## Pd4Si3Sn2 (space group Amm2)
r2SCAN+rVV10 results
remark: doubtful: it includes the strain energy of another functional's geometry
energy of formation: -0.20 eV/atom

## CoNi (space group R-3m)
PBEsol results
density: 9.429 g/cm³
mean distance to the nearest neighbour: 2.440 Å
lattice constant a: 2.440 Å
lattice constant c: 12.05 Å
shortest distance from Ni to another atom: 2.440 Å

## Ge2SeSnTe2 (space group Cm)
PBE results
energy of formation: -0.18 eV/atom

## Si4Ti2VZr (space group Pmm2)
r2SCAN results
energy of formation: -0.46 eV/atom